Computed values

Compound & Space group & Case & Functional & Remark & Result & experiment \\
\hline
AgPtSr2As2 & P-6m2 & - & DFT (PBEsol) & doubtful: the average over energy may be far from the value at the Fermi level itself, and can even change the other way & near-Fermi-level density of states (DOS, window half-width ≈ 0.4 eV) 0.332 states/eV per atom & - \\
AlN & F-43m & (110) surface, 9.2 Å film & DFT-LDA & - & EA 3.21 eV & AlN (P63mc): electron affinity = 1.9 eV \\
HfTiO4 & Pmn21 & (100) surface, 5.9 Å film & HSEsol & - & theoretical Eg 5.73 eV & HfTiO4 (orthorhombic, Pbcn): optical gap = 3.42 eV (film, as deposited, indirect allowed transition, XPS Hf:Ti 0.48:0.52, optical absorption) \\
zinc selenide & I-4m2 & at a (001) biaxial strain of -1% & PBE+D3 & - & theoretical widest DOS gap near the Fermi level EF 1.172 eV; theoretical gap between the highest occupied and lowest unoccupied levels 1.172 eV & unstrained ZnSe (zincblende, F-43m): band gap = 2.7 eV (298 K) \\
Ta4SnCa3O14 & R-3m & - & SevenNet-0 (machine-learned potential) & doubtful: the cell and its end members may not have kept one structure & ΔH_mix relative to Ca2Ta2O7 (Fd-3m) and Sn2Ta2O7 (Fd-3m) -4.636 meV per atom & - \\
wurtzite cadmium selenide(11-20) & P63mc & t_film = 8.6 Å & DFT (PBE) & - & EA 4.17 eV & CdSe (wurtzite, P63mc): electron affinity = 4.95 eV (300 K) \\
NiFeB2(010) & Amm2 & t_film = 7.0 Å & DFT-LDA & - & magnetic moment per atom 0.11 μB per atom & - \\
corundum-type gallium oxide(0001) & - & t_film = 9.1 Å & PBE+D3(BJ) & - & EA 4.47 eV & Ga2O3 (β): electron affinity = 4 eV (bulk) \\
AlPt3 & Pm-3m & - & DFT (PBE) & - & a 3.917 angstrom & a = 3.876 Å (Cu3Au type) \\
BP & - & (110) film, about 11 Å thick, with N for the outermost P & DFT (PBE) & - & avg. NN distance rNN 1.804 angstrom; z_max − z_min of the atomic positions 8.697 angstrom; nearest-neighbour distance from a substitution site to the rest of the slab 1.548 angstrom & - \\
CdCl2 & R-3m & sheet, 2 layers & MACE-MPA-0+D3(BJ) (machine-learned potential) & - & energy of cleavage 0.21 J m⁻² & - \\
brannerite-type cadmium metavanadate(010) & C2/m & t_film = 3.5 Å & DFT (PBEsol) & - & EA 5.18 eV & - \\
Cu2Al3 & R-3m & - & MACE-MPA-0 (machine-learned potential) & - & heat of formation -0.09 eV per atom & - \\
platinum tetrafluoride(010) & Fdd2 & t_film = 9.6 Å & optB88-vdW & - & work function 8.19 eV & - \\
Zr3ScSi4 & Imm2 & - & DFT (PBE) & - & near-Fermi-level density of states (DOS, window half-width ≈ 0.2 eV) 0.448 states/eV per atom & - \\
ordered AlP0.5As0.5 & P3m1 & neutral aluminum vacancy (V_{Al}) (next to 3 As and 1 P), 36 atoms per supercell, pure elements as reference & AM05 & doubtful: it includes the strain energy of another functional's geometry & energy of formation 4.14 eV & - \\